compound; case; method; remark; transition-state energy relative to the separately adsorbed reactants [eV]
the reaction CCCHO* + O* → CCCO* + OH* on Rh(211); -; RPBE//rev-vdW-DF2; -; 1.31
surface reaction CH3C(CH2)C(CH3)CH2O* + O* ⟶ CH3C(CH2)C(CH3)CHO* + OH* on the Ru(10-15) slab; -; r2SCAN+rVV10//rev-vdW-DF2; the same calculation in rev-vdW-DF2 missed its lab check; 1.73
surface reaction Ti(N(CH3)2)2Cl2(ads) + AlH3(ads) → Ti(N(CH3)2)2Cl(ads) + AlH3Cl(ads) on aluminum-terminated Al3Ti(110); -; RPBE//rev-vdW-DF2; -; 0.78
HI(ads) + O(ads) → OH(ads) + I(ads) on Si-terminated NiSi2(111); -; r2SCAN+rVV10//rev-vdW-DF2; "the same calculation in rev-vdW-DF2 missed its lab check; the path may rise further; only an estimate, as no saddle converged"; 0.09
reaction MoOCl4* + SiH3* → MoOCl3* + SiH3Cl* on Si-terminated hexagonal MoSi2(10-11); -; r2SCAN+rVV10//rev-vdW-DF2; "the same calculation in rev-vdW-DF2 missed its lab check; close to its periodic image, so may depend on the cell's size; only an estimate, as no saddle converged; further bonds break past the saddle"; 1.94
reaction Ti(CH3)Cl3* + Al* → Ti(CH3)Cl2* + AlCl* on Al-terminated γ-TiAl(110); -; r2SCAN+rVV10//rev-vdW-DF2; "the same calculation in rev-vdW-DF2 missed its lab check; the slab's lower magnetic state isn't used"; 0.25
the reaction BH3* + F* → BH2* + HF* on Mo(110) precovered with 10.7 F per nm²; 1.12 nm² cell; r2SCAN+rVV10//rev-vdW-DF2; "the same calculation in rev-vdW-DF2 missed its lab check on clean surfaces' barriers; the layer rearranges into a higher form than its reference, and a lower one may exist; the layer has a lower arrangement that the search missed"; 1.72
the reaction Ir(acac)* + O* → Ir* + CH3C(O)2CHC(CH3)O* on Ir(111); acac: acetylacetonate; optB88-vdW//rev-vdW-DF2; "the same calculation in rev-vdW-DF2 missed its lab check; the saddle is only one stage's, and another may be higher; DFT didn't follow the whole path"; 1.53